{"compound": "Mg₄CuO₅(110) slab", "space_group": "I4/mmm, tetragonal", "system": "film thickness 6.3 Å", "method": "SevenNet-0 (machine-learned potential)", "surface energy [J/m2]": 0.75}
{"compound": "CsMgI3", "space_group": "P63/mmc", "system": "(10-10) surface, 21.1 Å film", "method": "PET-OMAD-S (machine-learned potential)", "surface energy [J/m2]": 0.05}
{"compound": "Al2BP2As", "space_group": "P3m1", "system": "(11-20) surface, 5.5 Å film", "method": "PET-MAD-S 1.6 (machine-learned potential)", "surface energy [J/m2]": 0.97}
{"compound": "La₃Ga₂Ge₄(001) slab", "space_group": "C2/m, monoclinic", "system": "film thickness 8.5 Å", "method": "HISS", "remark": "doubtful: it includes the strain energy of another functional's geometry", "surface energy [J/m2]": 0.64}